[BLYP] VIr3 in #194, (0001) slab, slab thickness = 4.3 Å: workfunction = 4.5 eV
[PBEsol] La2NBi in #129, (100) slab, slab thickness = 4.8 Å: ionisation energy = 3.1 eV
[PBEsol+DMFT] Co4NiCu in #146, neutral copper vacancy, 24 atoms/cell: largest paramagnetic-state d-shell local moment at long times = 1.098 μB, instantaneous d-shell moment (maximum over sites) = 1.700 μB
[LDA] ordered Ga0.75Al0.25P in #20, substitutional zinc on the gallium site (site 1 of 2), 1 of 12 replaced (remark: doubtful: it includes the strain energy of another functional's geometry): energy of substitution = 0.9 eV